Ag1 Ga1 Hg2 S2 Se2 (space group Fmm2) by r2SCAN => mean nearest-neighbour (NN) distance of sulfur for a coordination number of 4 2.506 Å
Hg3 S4 Te2 Zn3 (space group Cm) by r2SCAN => mean nearest-neighbour (NN) distance of sulfur for a coordination number of 4 2.510 Å
Cd1 S3 Te1 Zn3 (space group Cm) by HSE06 => mean nearest-neighbour (NN) distance of sulfur for a coordination number of 4 2.433 Å
Cd1 Mg1 S2 Se1 Zn1 (space group C2) by r2SCAN => mean nearest-neighbour (NN) distance of sulfur for a coordination number of 4 2.443 Å, mean nearest-neighbour (NN) distance of selenium for a coordination number of 4 2.566 Å
Cu2ZnSnSeS3 (space group Cm) by r2SCAN => mean nearest-neighbour (NN) distance of sulfur for a coordination number of 4 2.348 Å, mean nearest-neighbour (NN) distance of selenium for a coordination number of 4 2.463 Å
Cu6 S4 Se4 Sn1 W1 (space group Imm2) by r2SCAN => mean nearest-neighbour (NN) distance of sulfur for a coordination number of 4 2.316 Å
Hg1 Na2 S1 Se3 Sn1 (space group P1) by PBEsol => mean nearest-neighbour (NN) distance of sulfur for a coordination number of 4 2.617 Å
Mg2CdZnSe3S (space group Amm2) by r2SCAN => mean nearest-neighbour (NN) distance of sulfur for a coordination number of 4 2.489 Å